Calculated properties

According to r2SCAN+rVV10, Hf3Sc2Ge4 (space group P21/c) has a formation energy per atom of -0.9 eV/atom.
At the r2SCAN+rVV10 level, Zr3N2 (space group Immm) shows a formation energy per atom of -1.7 eV/atom.
According to r2SCAN+rVV10, La8Ge3Te4S (space group R-3m) has a formation energy per atom of -1.7 eV/atom.
According to DFT-HSE06, Mg2Si2As3P (space group C2) has a formation energy per atom of -0.4 eV/atom.